* MgCd2HgTe4 [R3m], (11-20) surface, 11.5 Å film: HSE06 electron affinity 3.83 eV